First-principles data

1. HfSeTe (R3m), on the lattice of MoSeTe: DFT-LDA electronic density of states near the Fermi level (within about 0.2 eV) 0.813 states/eV per atom, mean Fermi velocity ⟨v_F⟩ 3.409 10⁵ m/s
2. B20 AlPt, at 5 GPa: PET-OMAD-S (machine-learned potential) bulk modulus 208 GPa
3. Al₃W₂ (I4/mmm, #139): LDA (VWN) electronic density of states near the Fermi level (within about 0.2 eV) 0.499 states/eV per atom
4. CdAs₂ (I4₁22, #98), -0.8% biaxial strain in the (001) plane: DFT (PBEsol) unit-cell edge length a 7.893 Å, unit-cell parameter c 4.705 Å, density 5.942 g/cm^3, average nearest-neighbour interatomic distance 2.531 Å, shortest bond length from As to its first coordination sphere 2.453 Å, longest center-to-vertex distance in the As coordination polyhedron 2.685 Å [measured: unstrained CdAs2 (tetragonal, I4122): a = 7.95, c = 4.68 Å, density 5.64 g/cm³]